rVV10 predicts that an AuNiY(001) slab (space group P21/c) (13.7-Å-thick slab) has a density of states within about 0.2 eV of the Fermi energy of 0.678 states/eV per atom.
HSE06 gives an AlAu3Pd(001) slab (space group C2/m) (18.4-Å-thick slab) a density of states within about 0.2 eV of the Fermi energy of 0.273 states/eV per atom.
PBEsol predicts that a CoGaZr4(110) slab (space group P4/mcc) (9.2-Å-thick slab) has a work function φ of 3.29 eV.
PBEsol gives ErVO4 (space group I41/a) a maximum local spin moment of 2.883 μ_B.
PBEsol predicts that silver at the ruthenium position in Al2Ru (space group I4/mmm) (1 out of 16) has a ΔE_sub of 2.25 eV.
PBEsol+SOC gives an AlCo3Zr2(10-10) slab (space group P63/mmc) (4.4-Å-thick slab) a work function φ of 3.62 eV.
r²SCAN predicts that As3F4PSr4 (space group Cm) has a density of states within about 0.4 eV of the Fermi energy of 0.156 states/eV per atom and an alloy formation enthalpy from the Cmcm parent compounds SrAsF and SrPF of 3.733 meV/atom.
WC predicts that a neutral lead vacancy in PbPdTi (space group F-43m) (pure-element reservoirs, 24-atom supercell) (remark: doubtful: it includes the strain energy of another functional's geometry) has a defect formation energy of 4.43 eV.
HSE06 predicts that a neutral tungsten-on-tantalum antisite in C5Ta2W3 (space group P-6m2) (pure-element reservoirs, 40-atom supercell) (remark: doubtful: it includes the strain energy of another functional's geometry) has a defect formation energy of 0.09 eV.
PBEsol predicts that a neutral Cu vacancy (next to 1 Au, 1 Cu, 1 Pd and 5 Sn) in PdAu3Cu3Sn5 (space group Cm) (36-atom cell, from the pure elements) has a defect formation energy of 0.41 eV.
r²SCAN gives Al substituting for Si (site 1 of 3) in Sr2Pt3GaSi4 (space group C222) (1 in 12) a ΔE_sub of -0.37 eV.
LDA gives Al10Co3NiTi2 (space group Amm2) (remark: doubtful: it includes the strain energy of another functional's geometry) a formation enthalpy of -0.56 eV/atom.
LDA predicts that a CsS3V(110) slab (space group P-1) (9.9-Å-thick slab) has a magnetic moment per atom of 0.04 μB per atom.
r2SCAN+SOC gives a neutral magnesium-on-strontium antisite (14-fold site) in Au4Mg4Sr3 (space group Immm) (supercell size: 33 atoms) a density of states within about 0.4 eV of the Fermi energy of 0.443 states/eV per atom.
PBEsol gives the (100) surface of Co3Pt4Ni (space group I4/mmm) (9.4 Å film) a work function φ of 5.27 eV.
r2SCAN+SOC gives a FeGe2In3Sc3(10-10) slab (space group P-62m) (6.1-Å-thick slab) a density of states within about 0.2 eV of the Fermi energy of 0.342 states/eV per atom, a maximum local spin moment of 2.395 μ_B and a largest magnitude of the atomic orbital moment μL of 0.054 μ_B.